Simulation summary

Crystal, Space group, Method, Enthalpy of formation [eV atom⁻¹]
Ca3ZnCrO6, #167, PBE+U, -2.7